First-principles data

When cubic Zr₄Pt₇Ge₆ (Im3̄m, #229) (at 2.5 GPa) is calculated with PBEsol, the density of states N(E) averaged over approximately EF ± 0.4 eV is 0.724 states/eV per atom. When orthorhombic ScGeTe₄ (Cmc2₁, #36) is calculated with rev-vdW-DF2, the density of states N(E) averaged over approximately EF ± 0.4 eV is 0.445 states/eV per atom. When cubic SnSTe (F4̄3m, #216) (on the lattice of ReSTe) is calculated with r²SCAN, the density of states N(E) averaged over approximately EF ± 0.4 eV is 0.266 states/eV per atom. When trigonal ordered Ta₀.₅Nb₀.₅WCo₄ (P3m1, #156) (-3% uniaxial strain along [1-100]) is calculated with MS1, the density of states N(E) averaged over approximately EF ± 0.4 eV is 1.275 states/eV per atom.